Simulation summary

r2SCAN + spin-orbit coupling predicts that KNaAuBi [P2₁/m, monoclinic] has a valence-band spin splitting of 0.00 meV, a spin-splitting coefficient α_VB of 0.00 eV Å, a conduction-band spin splitting of 0.00 meV and a CB spin-splitting coefficient α of 0.00 eV Å.
r2SCAN + spin-orbit coupling predicts that Rb₂TlPaTe₄ [P2/m, monoclinic] has a valence-band spin splitting of 0.00 meV, a spin-splitting coefficient α_VB of 0.00 eV Å, a conduction-band spin splitting of 0.00 meV and a CB spin-splitting coefficient α of 0.00 eV Å.
r2SCAN + spin-orbit coupling gives LuYSi₂O₇ [C2, monoclinic] a valence-band spin splitting of 9 meV, a spin-splitting coefficient α_VB of 0.08 eV Å and a conduction-band spin splitting of 0.00 meV.
r2SCAN + spin-orbit coupling gives Rh₂Te₂IBr [Cm, monoclinic] a valence-band spin splitting of 0.00 meV, a spin-splitting coefficient α_VB of 0.12 eV Å and a conduction-band spin splitting of 13 meV.